Simulation summary

[PBEsol] TlPS3 [Immm], (110) surface, 20.5 Å film: calculated band gap = 1.59 eV